Formula, Symmetry, Functional, Remark, Result
NaTmHg4Tl2, Amm2, DFT (r2SCAN), 4f moments left out, magnetic moment per atom 0.0 Bohr magnetons per atom
BaHf(BO3)2, R-3, DFT (r2SCAN), -, mass density 5.53 g cm⁻³; energy above the convex hull of competing phases -38 meV/atom; cohesive energy of the solid 6.99 eV atom⁻¹
Sr2Zn3, Cmcm, DFT (PBEsol), -, magnetic moment per atom 0.0 Bohr magnetons per atom
Ba2CaTaO5(OH), Cm, hybrid DFT (HSE06), -, "calculated smallest direct band-gap energy E_g,dir 5.69 eV"